Simulation summary

Zn4SeTe3 (Pmm2)
functional: GGA-PBEsol
computed smallest valence-to-conduction band gap at the same k-point: 0.990 eV